Simulation summary

Compound & Space group & System & Method & Remark & Combined contribution of all silicon atoms to the net spin magnetisation [electrons] & Combined contribution of all tellurium atoms to the net spin magnetisation [electrons] & Combined contribution of all zinc atoms to the net spin magnetisation [electrons] \\
\hline
diamond cubic Si & Fd-3m & Te on Si's site next to Zn on Si's site, charge +1, spin 1/2, about Cs symmetry & HSE06 & probably depends on the cell's size & 0.89 & 0.00 & 0.11 \\